formula; space group; case; theory; remark; ⁶⁹Ga isotropic hyperfine coupling [MHz]; dipolar hyperfine coupling T(⁶⁹Ga) (A∥ = A_iso + 2T) [MHz]
beta-gallia; -; Mg-Ga pair (Mg_Ga–Ga_i), charge +1, spin 1/2, on the Ga site with 6 O at a mean 2.00 Å, about C1 symmetry, nucleus: Ga with 4 O at 1.82 to 2.21 Å and 1 Ga at 2.48 Å, part of the defect and with the most spin; DD-PBE0 on HSE06 geometries; "this charge is never the stable one; the isotropic part lacks core polarization"; 2335; 77.7
wurtzite GaN; P63mc; S on N's site next to a vacancy of Ga, charge 0, spin 1, about C1 symmetry, nucleus: Ga with 4 N at 1.92 to 1.95 Å, 1.94 Å from the atom with the most spin; HSE; the isotropic part lacks core polarization; -48.0; 1.60
3C-gallium(III) phosphide; -; Au-on-Ga substitution, charge +1, spin 3/2, about Td symmetry, nucleus: Ga with 4 P at 2.36 Å, 9.44 Å from the atom with the most spin, mean of 4 alike; r2SCAN on HSE06 geometries; "the ground state is unsure; the isotropic part lacks core polarization; in a test radical the isotropic part was over 25% off the all-electron value"; -1.39; 0.03
zinc-blende GaAs; F-43m; N on As's site next to Sn on Ga's site, charge 0, spin 1/2, about C3v symmetry, nucleus: Ga with 4 As at 2.46 Å, 10.39 Å from the atom with the most spin, mean of 3 alike; DD-PBE0 on HSE06 geometries; "a mean over unlike nuclei or directions; the isotropic part lacks core polarization"; 43.3; 1.19